Calculated properties

Ga2Si2O7 [C2/m] was studied in HSE06, where its calculated bandgap equals 5.74 eV. dicesium oxide (Cs₂O) [P4₂/mnm] was studied in HSE06, where its calculated bandgap equals 1.13 eV. As measured, Cs2O (R-3m) has a band gap of 2.0 eV (n-type). Within HSE12s, K₂NaOI [P4/mmm] is found to have a calculated bandgap of 2.64 eV. Within rVV10, AgHg₂BSe₄ [I4̄] (+1.6% equibiaxial strain in (001)) is found to have a calculated bandgap of 0.00 eV. Within TM, the hafnium tungsten molybdenum silicide HfW₂MoSi₄ [Pm] is found to have a calculated bandgap of 0.00 eV. intermetallic Li₅Cu₃ [P4/mmm] was studied in PBEsol, where its calculated bandgap equals 0.00 eV. Within r2SCAN, the yttrium aluminum nitride Y₂AlN [C2/m] is found to have a calculated bandgap of 0.00 eV. intermetallic YAuNi [Imma] (lattice parameters set to YPtNi values) was studied in HSE06, where its calculated bandgap equals 0.00 eV. Within TASK, strontium orthogermanate (Sr₂GeO₄) [I4/mmm] (-1% equibiaxial strain in (001)) is found to have a calculated bandgap of 4.39 eV. GdGeO [C2/m] was studied in r2SCAN, where its calculated bandgap equals 1.01 eV. Sc₂TeS [R3m] (+2% equibiaxial strain in (112̄0)) was studied in HSE06, where its calculated bandgap equals 0.00 eV. the yttrium gallium fluoride YGaF₆ [Fm3̄m] was studied in HSE06, where its calculated bandgap equals 9.00 eV. Within MS-PBEl, intermetallic Nb₃Ti₂Mo₄ [P3̄m1] is found to have a calculated bandgap of 0.00 eV. Within DD-PBE0, Na₃WO₃F₃ [R3] (+2.4% uniaxial deformation along [0001], cell otherwise fixed) is found to have a calculated bandgap of 8.59 eV. Within HSE06, MgRuGa [I4mm] is found to have a calculated bandgap of 0.00 eV. Within DD-RSH-CAM, Ga₂AlP₂As [I4̄m2] is found to have a calculated bandgap of 2.11 eV. magnesium selenide (MgSe) [P4₂/mnm] was studied in evGW@r2SCAN, where its calculated bandgap equals 4.90 eV. In experiments on MgSe (zinc blende, F-43m), the band gap is 4.05 eV (300 K). Sr₆Bi₃IBr₂ [C2/m] (+3% equibiaxial strain in (001)) was studied in HSE06, where its calculated bandgap equals 1.36 eV. the yttrium scandium gallium nitride YSc₂GaN₄ [Cmmm] was studied in r2SCAN, where its calculated bandgap equals 0.90 eV. caesium hexachloroniobate(V) (CsNbCl₆) [R3̄m] was studied in r2SCAN, where its calculated bandgap equals 2.36 eV. Within LDA, intermetallic AgZr₂Al [P4/mmm] is found to have a calculated bandgap of 0.00 eV. Within HSE06, GeSi2 [C2/m] is found to have a calculated bandgap of 1.11 eV. the zirconium indium nitride Zr₂InN [P6₃/mmc] (+2% equibiaxial strain in (112̄0)) was studied in WC, where its calculated bandgap equals 0.00 eV. Within LDA, L12 TiZn₃ is found to have a calculated bandgap of 0.00 eV.